Formula; Case; Method; Remark; Result
H-terminated Si(001)-(2×1) under −3.0% biaxial strain; neutral Bi atom on Si's site, calculated in a cell of 2.22 square nanometers; r2SCAN+rVV10; "this method missed its lab check; a state is metallic, and so sensitive to the k-mesh"; "segregation energy from the ninth atomic layer to the second atomic layer, negative if favorable -0.19 eV; segregation energy from the ninth atomic layer to the third atomic layer (between the dimer rows), negative if favorable -0.08 eV; segregation energy L9 → L3 (under a dimer row), negative if segregation is favoured 0.06 eV; surface segregation energy from the 9th to the 4th atomic layer (between dimer rows), negative if favored -0.14 eV; layer-9-to-layer-4 segregation energy at an under-row site, negative for favourable segregation 0.19 eV; segregation energy, ninth to sixth atomic layer, negative values favorable 0.01 eV"
clean Si(001)-2×1, with its top layer of As; neutral Sb atom on Si's site, 2.36 nm² cell; r2SCAN+rVV10; this method missed its lab check; "segregation energy from the ninth to the second atomic layer, negative if favourable -0.30 eV; segregation energy from the ninth to the third atomic layer (between the dimer rows), negative if favourable -0.11 eV; segregation energy to the 4th atomic layer from the 9th, between the dimer rows (negative = energetically favored) -0.10 eV; ΔE(9→4) under a dimer row, negative when favorable 0.16 eV; sixth-layer segregation energy, referenced to the ninth layer, negative if favourable 0.01 eV"
clean phosphorus-terminated silicon (001) surface, 2×1; neutral N atom on Si's site, cell cross-section 2.36 nm² parallel to the surface; HSE06-D3(BJ)//r2SCAN+rVV10; "r2SCAN+rVV10 missed its lab check; includes a rearrangement of the surface; the dopant has lost some of that site's bonds"; "segregation energy from the ninth to the second atomic layer, negative if favourable -0.01 eV; segregation energy from the ninth to the third atomic layer (between the dimer rows), negative if favourable 0.37 eV"
clean Si(001)-2×1, calculated in a cell of four dimers; neutral Al atom on Si's site, 1.18 nm² cell; rev-vdW-DF2//r2SCAN+rVV10; "r2SCAN+rVV10 missed its lab check; includes a rearrangement of the surface; may include the trapping of the dopant's carrier"; segregation energy from the ninth to the second atomic layer, negative if favourable -0.49 eV